hexagonal VNbK2S4 (P-6m2) was studied in TASK (remark: doubtful), where its electron effective mass equals 0.81 m0.
Within PBEsol, trigonal Cu2CaS2 (P-3m1) is found to have an electron effective mass of 0.18 m0.
orthorhombic C2N2O3 (Pnma) was studied in MS-PBEl, where its electron effective mass equals 1.88 m0.
triclinic C7H6N4Te (P-1) was studied in HSE06+D3(BJ), where its electron effective mass equals 2.89 m0.
Within HSE06+D3(BJ), monoclinic As2S3 (P21/m) is found to have an electron effective mass of 0.16 m0.
Within r²SCAN+D3(BJ), rhombohedral La2GeBr2 (R-3m) is found to have an electron effective mass of 0.44 m0.
Within PBEsol, YAuOS (Cmme) (+1% biaxial strain in the (001) plane) (remark: doubtful) is found to have an electron effective mass of 0.90 m0.
Cd2Zn2SeTe3 (P-4m2) was studied in r2SCAN, where its electron effective mass equals 0.10 m0.
rhombohedral SnMg3Se2Te2 (R3m) (+2.4% biaxial strain in the (11-20) plane, other dimensions held) was studied in PBEsol, where its electron effective mass equals 0.24 m0.
monoclinic C7H3F2As (P21/m) (at 2 GPa) was studied in r²SCAN+rVV10, where its electron effective mass equals 2.16 m0.
alpha-SnSe (Pnma) was studied in r²SCAN+rVV10, where its electron effective mass equals 0.22 m0.
orthorhombic NbScO4 (Cmmm) (-1.6% uniaxial strain along [100]) was studied in HSE06, where its electron effective mass equals 0.88 m0.
Within HSE06+D3, monoclinic C6H10S2 (P21/c) (-1.5% biaxial strain in the (001) plane) is found to have an electron effective mass of 0.79 m0.
trigonal AlSiO3 (P-31m) (+1% biaxial strain in the (0001) plane) was studied in r²SCAN-L (remark: doubtful), where its electron effective mass equals 1.20 m0.
Within r²SCAN+D3(BJ), triclinic C14H16Cl2N2O6 (P-1) (at 4 GPa) (remark: doubtful) is found to have an electron effective mass of 6.24 m0.
trigonal PtSn3S3Se5 (P3m1) was studied in r²SCAN+rVV10, where its electron effective mass equals 0.49 m0.